DFT results

When the reaction RhCp(CO)2(g) + 23/6 O3(g) → Rh(s) + 2/3 CpH(g) + 5/3 CO2(g) + 2 CO(g) + 23/6 O2(g) + 1/2 H2O(g) is calculated with optB88-vdW//rev-vdW-DF2 (remark: this method missed its lab check, putting depositions too far uphill), the electronic reaction energy is -11.98 eV, the reaction free energy with each gas at 1 bar (200 °C) is -14.61 eV, the reaction free energy with each gas at 1 bar (300 °C) is -15.15 eV and the reaction free energy with each gas at 1 bar (400 °C) is -15.68 eV.
We ran optB88-vdW//rev-vdW-DF2 on the reaction Mo((CH3)3CN)2Cl2(g) + 1/5 H2O(g) → Mo(s) + 2 CH3C(CH3)NH(g) + 3/5 CH3CCH(g) + 1/5 CO(g) + 2 HCl(g) (remark: this method missed its lab check, putting depositions too far uphill) and found that its electronic reaction energy is 4.58 eV, its reaction free energy with each gas at 1 bar (200 °C) is 1.48 eV, its reaction free energy with each gas at 1 bar (300 °C) is 0.91 eV and its reaction free energy with each gas at 1 bar (400 °C) is 0.35 eV.
We ran RPBE//rev-vdW-DF2 on the reaction 1/2 [RuF5]2(g) + 5/4 SiH4(g) → Ru(s) + 5/4 SiF4(g) + 5/2 H2(g) (remark: this method missed its lab check, putting depositions too far uphill) and found that its electronic reaction energy is -9.33 eV, its reaction free energy with each gas at 1 bar (200 °C) is -10.45 eV, its reaction free energy with each gas at 1 bar (300 °C) is -10.66 eV and its reaction free energy with each gas at 1 bar (400 °C) is -10.88 eV.
We ran optB88-vdW//rev-vdW-DF2 on the reaction Mo((CH3)3CN)2(N(CH3)2)2(g) + Si2Cl6(g) + 4 H2(g) → MoSi2(s) + 2 CH3C(CH2)CH3(g) + 2 CH3NCH2(g) + 6 HCl(g) + 2 NH3(g) (remark: this method missed its lab check, putting depositions too far uphill) and found that its electronic reaction energy is 6.05 eV, its reaction free energy with each gas at 1 bar (200 °C) is 1.34 eV, its reaction free energy with each gas at 1 bar (300 °C) is 0.40 eV and its reaction free energy with each gas at 1 bar (400 °C) is -0.54 eV.
When the reaction IrCl(CO)3(g) + 1/4 N2H4(g) → Ir(s) + 3 CO(g) + 1/4 N2(g) + HCl(g) is calculated with optB88-vdW//rev-vdW-DF2 (remark: this method missed its lab check, putting depositions too far uphill), the electronic reaction energy is 1.89 eV, the reaction free energy with each gas at 1 bar (200 °C) is -0.31 eV, the reaction free energy with each gas at 1 bar (300 °C) is -0.71 eV and the reaction free energy with each gas at 1 bar (400 °C) is -1.10 eV.
We ran optB88-vdW//rev-vdW-DF2 on the reaction Ru(s) + Al(CH3)3(g) → RuAl(s) + 3/4 C(s) + 9/4 CH4(g) (remark: this method missed its lab check, putting depositions too far uphill) and found that its electronic reaction energy is -2.40 eV, its reaction free energy with each gas at 1 bar (200 °C) is -2.73 eV, its reaction free energy with each gas at 1 bar (300 °C) is -2.80 eV and its reaction free energy with each gas at 1 bar (400 °C) is -2.86 eV.
When the reaction NbH3Cp2(g) + 4 SiH2Cl2(g) → NbSi2(s) + 2 SiCl2(g) + 5 C2H2(g) + 7/2 H2(g) + 4 HCl(g) is calculated with r2SCAN+rVV10//rev-vdW-DF2 (remark: this method missed its lab check, putting depositions too far uphill), the electronic reaction energy is 17.30 eV, the reaction free energy with each gas at 1 bar (200 °C) is 9.93 eV, the reaction free energy with each gas at 1 bar (300 °C) is 8.55 eV and the reaction free energy with each gas at 1 bar (400 °C) is 7.16 eV.
We ran optB88-vdW//rev-vdW-DF2 on the reaction 3 Ir(CH2CHCH2)3(g) + 5 SiH3CH3(g) → Ir3Si5(s) + 9 CH3CHCH2(g) + 5/2 C2H4(g) + 11/2 H2(g) (remark: this method missed its lab check, putting depositions too far uphill) and found that its electronic reaction energy is -7.45 eV, its reaction free energy with each gas at 1 bar (200 °C) is -13.88 eV, its reaction free energy with each gas at 1 bar (300 °C) is -15.19 eV and its reaction free energy with each gas at 1 bar (400 °C) is -16.49 eV.
When the net deposition reaction TiF4 (g) + 2 Si2H6 (g) -> TiSi2 (s) + 2 SiF2 (g) + 6 H2 (g) is calculated with r2SCAN+rVV10//rev-vdW-DF2 (remark: this method missed its lab check, putting depositions too far uphill), the electronic reaction energy is 1.95 eV, the reaction free energy with each gas at 1 bar (200 °C) is -1.02 eV, the reaction free energy with each gas at 1 bar (300 °C) is -1.57 eV and the reaction free energy with each gas at 1 bar (400 °C) is -2.13 eV.
We ran r2SCAN+rVV10//rev-vdW-DF2 on the net deposition reaction Ta(CH3)3Cl2 (g) + 3 Al(CH3)3 (g) -> Al3Ta (s) + 5 C2H6 (g) + 2 CH3Cl (g) (remark: this method missed its lab check, putting depositions too far uphill) and found that its electronic reaction energy is -2.89 eV, its reaction free energy with each gas at 1 bar (200 °C) is -2.97 eV, its reaction free energy with each gas at 1 bar (300 °C) is -3.06 eV and its reaction free energy with each gas at 1 bar (400 °C) is -3.14 eV.
We ran optB88-vdW//rev-vdW-DF2 on the reaction 6 Al(CH3CH(CH2)CH3)3(g) + Ru(C6H6)(chd)(g) → RuAl6(s) + chd(g) + C6H6(g) + 17/2 CH3CH(CH3)CH3(g) + 19/2 CH3C(CH2)CH3(g) + 1/2 H2(g) (chd: 1,3-cyclohexadiene) (remark: this method missed its lab check, putting depositions too far uphill) and found that its electronic reaction energy is -1.55 eV, its reaction free energy with each gas at 1 bar (200 °C) is -11.84 eV, its reaction free energy with each gas at 1 bar (300 °C) is -13.85 eV and its reaction free energy with each gas at 1 bar (400 °C) is -15.83 eV.
We ran RPBE//rev-vdW-DF2 on the reaction Ir(acac)3(g) + Al(CH3CH(CH2)CH3)3(g) → IrAl(s) + 9/2 CH2CCHCCH(g) + 3/2 CO2(g) + 3 CO(g) + 15 H2(g) (acac: acetylacetonate) (remark: this method missed its lab check, putting depositions too far uphill) and found that its electronic reaction energy is 22.89 eV, its reaction free energy with each gas at 1 bar (200 °C) is 3.73 eV, its reaction free energy with each gas at 1 bar (300 °C) is 0.54 eV and its reaction free energy with each gas at 1 bar (400 °C) is -2.67 eV.
When the reaction Ru(acac)3(g) → Ru(s) + 27/4 C(s) + 3 CO2(g) + 21/4 CH4(g) (acac: acetylacetonate) is calculated with RPBE//rev-vdW-DF2 (remark: this method missed its lab check, putting depositions too far uphill), the electronic reaction energy is -5.27 eV, the reaction free energy with each gas at 1 bar (200 °C) is -10.27 eV, the reaction free energy with each gas at 1 bar (300 °C) is -11.20 eV and the reaction free energy with each gas at 1 bar (400 °C) is -12.12 eV.
We ran optB88-vdW//rev-vdW-DF2 on the reaction of WO2Cl2(g) with 5 SiH4(g) to give WSi2(s), SiCl2(g), 2 SiO(g) and 10 H2(g) (remark: this method missed its lab check, putting depositions too far uphill) and found that its electronic reaction energy is 2.42 eV, its reaction free energy with each gas at 1 bar (200 °C) is -1.83 eV, its reaction free energy with each gas at 1 bar (300 °C) is -2.64 eV and its reaction free energy with each gas at 1 bar (400 °C) is -3.46 eV.
When the reaction 2 Ni(Me-amd)2(g) + SiH3CH3(g) → Ni2Si(s) + 2 HMe-amd(g) + 2 CH3NCCH2(g) + 2 CH2NH(g) + 3/2 H2(g) + CH3(g) (HMe-amd: N,N'-dimethylacetamidine, Me-amd: N,N'-dimethylacetamidinate) is calculated with r2SCAN+rVV10//rev-vdW-DF2 (remark: this method missed its lab check, putting depositions too far uphill), the electronic reaction energy is 3.96 eV, the reaction free energy with each gas at 1 bar (200 °C) is -0.51 eV, the reaction free energy with each gas at 1 bar (300 °C) is -1.34 eV and the reaction free energy with each gas at 1 bar (400 °C) is -2.18 eV.
We ran optB88-vdW//rev-vdW-DF2 on the reaction CoCp(CO)2(g) + 2 SiH2I2(g) → CoSi2(s) + 5/2 C2H2(g) + 2 CO(g) + 4 HI(g) (remark: this method missed its lab check, putting depositions too far uphill) and found that its electronic reaction energy is 8.04 eV, its reaction free energy with each gas at 1 bar (200 °C) is 3.85 eV, its reaction free energy with each gas at 1 bar (300 °C) is 3.08 eV and its reaction free energy with each gas at 1 bar (400 °C) is 2.31 eV.